Crystal, Symmetry, System, Theory, Result
wurtzite GaN, P6_3mc, "lithium–silicon defect pair (Li_Ga–Si_Ga), charge +1, spin 1, about C1 symmetry, nucleus: Li with 4 N at 1.93 to 2.31 Å, part of the defect, 2.23 Å from the atom with the most spin", PBEsol on HSE06 geometries, a_iso(⁷Li) -4.85 MHz; ⁷Li dipolar hyperfine coupling T (A∥ = a_iso + 2T) -0.80 MHz; quadrupole coupling constant χ(⁷Li) 0.30 MHz; net unpaired spin inside the atomic Voronoi polyhedron 0.040 electrons
β-Ga2O3, -, "chlorine–lithium defect pair (Cl_O–Li_Ga), charge 0, spin 1/2, on the Ga site with 4 O at a mean 1.84 Å and the O site with 3 Ga at a mean 1.91 Å, about C1 symmetry, nucleus: Li with 3 O at 1.78 to 1.88 Å and 1 Cl at 2.27 Å, part of the defect, 1.88 Å from the atom with the most spin", HSE06, a_iso(⁷Li) -3.60 MHz; ⁷Li dipolar hyperfine coupling T (A∥ = a_iso + 2T) 2.97 MHz; net unpaired spin inside the atomic Voronoi polyhedron -0.005 electrons; atomic p spin population ρ_p (PAW sphere) -0.001 electrons